Simulation summary

## titanium tin oxide (Ti$_2$SnO$_6$) in C222, #21
WC results
remark: doubtful: the cell and its end members may not have kept one structure
mixing enthalpy with respect to P6222 TiO$_2$ and P6222 SnO$_2$: -12.01 meV per atom